First-principles data

formula & case & theory & remark & Mo 3d5/2 BE (vs. E$_F$, one-point calibration to experiment) [eV] & molybdenum 3d5/2 core-electron binding energy shift (ΔCEBE) from the same level in the substrate [eV] \\
\hline
bare Mo(110) & surface Mo atom (bonded to 10 Mo, and to 2 C of the adsorbate; 0.1 Å above the adsorbate-free surface's top heavy atom; one of 2 alike) beside intact adsorbed HfCp2Me2, coverage 0.89 per nm² & PBEsol ΔSCF on r2SCAN+rVV10 geometries & its lab check passed, but had no case like this; partly dissociated, with a bond stretched by over 18%; at best metastable, as a reacted form is lower & 227.86 & -0.04 \\